DFT results

crystal, space group, theory, a-axis lattice constant [Å], b lattice parameter [Å], lattice parameter c [Å]
LiTlZnSe2, "C2/m, No. 12", r²SCAN, 13.57, 4.160, 10.59